hexagonal BaCu in P63/mmc | r2SCAN | bulk resistivity at room temperature: 32.0 uOhm cm
tetragonal Pd5ZnSe in P4/mmm | r2SCAN | bulk resistivity at room temperature: 29.0 uOhm cm
tetragonal La2RhIrB2N2 in P-4m2 | r2SCAN | bulk resistivity at room temperature: 19.0 uOhm cm
hexagonal Zr2Fe3Si in P63/mmc | PBEsol | bulk resistivity at room temperature: 35.0 uOhm cm
tetragonal Nb4CoP in P4/mcc | r2SCAN | bulk resistivity at room temperature: 110.0 uOhm cm
hexagonal Li4Ba in P63/mmc | r2SCAN | bulk resistivity at room temperature: 50.0 uOhm cm
Sc2PtAuGe2 in P3m1 | PBEsol+SOC | bulk resistivity at room temperature: 27.0 uOhm cm
Zr4Pd2N in Fd-3m | r2SCAN | bulk resistivity at room temperature: 150.0 uOhm cm
TiPdPtAu in I-4m2 | r2SCAN | bulk resistivity at room temperature: 11.0 uOhm cm
Y2Ga6Al in P-3m1 | r2SCAN | bulk resistivity at room temperature: 22.0 uOhm cm
ZrRe2 in P63/mmc | PBEsol+SOC | bulk resistivity at room temperature: 92.0 uOhm cm
β′-AgZn | r2SCAN | bulk resistivity at room temperature: 5.4 uOhm cm [measured: AgZn (phase not stated): resistivity 6.2 μΩ cm (298 K)]